| Formula | Symmetry | System | Functional | Remark | Result |
|---|---|---|---|---|---|
| V2N | P-31m | dissolved Mo, rich limits set by the pure elements or spontaneous vacancies, ignoring other compounds | RPBE on r2SCAN geometries | the same calculation in r2SCAN missed its lab check; this route is in doubt | equilibrium activation energy of diffusion by V vacancies, from its most stable site (V-rich) 4.84 eV; equilibrium activation energy of diffusion by V vacancies, from its most stable site (N-rich) 3.57 eV |
| VN (vanadium nitride) | No. 187 | dissolved Si, chemical-potential range limited by precipitation of the pure elements or by vacancies forming spontaneously, without other compounds as competing phases | r2SCAN | this method missed its lab check; this route is in doubt | equilibrium activation energy of diffusion by V vacancies, from its most stable site (V-rich) 6.50 eV; equilibrium activation energy of diffusion by N vacancies, from its most stable site (V-rich) 4.60 eV; equilibrium activation energy of diffusion by V vacancies, from its most stable site (N-rich) 3.79 eV; equilibrium activation energy of diffusion by N vacancies, from its most stable site (N-rich) 12.73 eV |